Calculated properties

With DFT-r2SCAN, we obtain for ordered BeZn1.5Cd0.5SeSTe (space group #1) a low-frequency dielectric constant of 10.0.